{"compound": "MgSb2O4", "space_group": "P42/mbc", "system": "O vacancy, site 8h at 0.13 0.4 0", "method": "r2SCAN with HSE06 band edges", "remark": "further charges may be stable", "double donor level (+2/+1) above Ev [eV]": 1.90, "double donor level (+2/+1) below Ec [eV]": 1.52, "donor level (+1/0) above Ev [eV]": 1.90, "donor level (+1/0) below Ec [eV]": 1.52}
{"compound": "Ca₂SiB₂O₇", "space_group": "P-42₁m, #113", "system": "substitutional Li impurity at the Ca site", "method": "HSE06", "remark": "further charges may be stable", "acceptor level (0/-1) above Ev [eV]": 1.17, "acceptor level (0/-1) below Ec [eV]": 6.55}
{"compound": "Ca2ZrTiSi2O10", "space_group": "P-1", "system": "F on O's site, site 2i at 0.39 0.24 0.57", "method": "HSE06", "remark": "further charges may be stable", "donor level (+1/0) above Ev [eV]": 4.00, "donor level (+1/0) below Ec [eV]": 1.02}
{"compound": "LaZnSbO", "space_group": "P4/nmm, #129", "system": "substitutional Zr impurity at the La site", "method": "r2SCAN with HSE06 band edges", "donor level (+1/0) above Ev [eV]": 0.54, "donor level (+1/0) below Ec [eV]": 0.04}
{"compound": "Hg2ZnS3", "space_group": "Cmc21", "system": "S on Hg's site", "method": "r2SCAN with HSE06 band edges", "remark": "further charges may be stable", "double donor level (+2/+1) above Ev [eV]": 0.23, "double donor level (+2/+1) below Ec [eV]": 1.03, "donor level (+1/0) above Ev [eV]": 0.55, "donor level (+1/0) below Ec [eV]": 0.71}
{"compound": "cubic Dy₂O₃", "system": "substitutional Al impurity at the Dy site, 8a site at (0, 0, 0)", "method": "HSE06", "remark": "further charges may be stable; 4f levels left out", "transition level (0/-2) above Ev [eV]": 5.40, "transition level (0/-2) below Ec [eV]": 0.08}
{"compound": "BS2", "space_group": "P21/c", "system": "P on S's site, site 4e at 0.39 0.74 0.78", "method": "r2SCAN+rVV10 with HSE06 band edges", "donor level (+1/0) above Ev [eV]": 0.43, "donor level (+1/0) below Ec [eV]": 2.84, "acceptor level (0/-1) above Ev [eV]": 2.04, "acceptor level (0/-1) below Ec [eV]": 1.22}
{"compound": "NdOCl", "space_group": "P4/nmm, #129", "system": "O vacancy", "method": "HSE06", "remark": "further charges may be stable; 4f levels left out", "double donor level (+2/+1) above Ev [eV]": 3.22, "double donor level (+2/+1) below Ec [eV]": 2.84, "donor level (+1/0) above Ev [eV]": 4.15, "donor level (+1/0) below Ec [eV]": 1.92}